First-principles data

Calculations on an inhibitor layer of FC6H4NH2 (bound by FC6H4NH2 → C6H5NF* + H*, opening a bond of the surface) on methylated amorphous SiO2 (a model of SiOCH), with 2.8 Si-CH3 and 1.4 OH per nm² (1.45 nm² cell, 0.7 molecules per nm²) with r²SCAN+rVV10 (remark: one patch of a glass that a learned potential made; the slab may have a lower form; this layer may not form) yield a mean surface-adsorbate N-Si bond length of 1.72 Å, an average Bader partial charge of the largest surface-bound fragment of a molecule of -0.80 e and a change in the cell's dipole moment from the uninhibited surface (positive if its positive end points outward) of -0.07 e Å.